First-principles data

Compound  Case  Method  Remark  log₁₀ of the net reaction rate per surface site (s⁻¹) at 150 °C, side reactions ignored  log₁₀ of the net reaction rate per surface site (s⁻¹) at 250 °C, side reactions ignored  log₁₀ of the net reaction rate per surface site (s⁻¹) at 350 °C, side reactions ignored  log₁₀ of the net reaction rate per surface site (s⁻¹) at 450 °C, side reactions ignored
amorphous SiO2 with 4.1×10¹⁴ OH/cm²  reaction C4H10O3P* + H* → BuPO3H2 at a full inhibitor layer of butylphosphonic acid (bound by BuPO3H2 + OH* → PC4H10O3* + H2O; 3.4 per nm²), 1.45 nm² periodic slab model  transition-state theory on rev-vdW-DF2//r2SCAN+rVV10  r2SCAN+rVV10 missed its lab check on layers' densities and losses; one patch of a glass that a learned potential made; other bonds change too; the loss may only thin the layer; the slab has a lower form  -20.2  -12.3  -6.9  -3.1